Computed values

Calculations on TiAu$_3$(100) (No. 139) (6.4 Å slab) with PBEsol yield an average DOS within approximately ±0.2 eV of the Fermi level of 0.798 states/eV per atom and a largest single-site spin moment (m$_{max}$) of 0.000 μ_B. Calculations on ordered Ta$_{0.8}$Nb$_{0.2}$C(100) (No. 12) (9.1 Å slab) with vdW-DF-C09 yield an average DOS within approximately ±0.2 eV of the Fermi level of 0.292 states/eV per atom. Calculations on the (10-10) surface of Mn2P (P-62m) (20.8 Å film) with PBEsol yield an average DOS within approximately ±0.2 eV of the Fermi level of 0.874 states/eV per atom, a near-E$_F$ spin polarization of 23.26 % and a largest single-site spin moment (m$_{max}$) of 2.505 μ_B. With PBEsol, we obtain for Fe$_2$Ni(10$\bar{1}$0) (No. 164) (3.5 Å slab) an average DOS within approximately ±0.2 eV of the Fermi level of 1.238 states/eV per atom, a near-E$_F$ spin polarization of -72.36 % and a largest single-site spin moment (m$_{max}$) of 2.871 μ_B.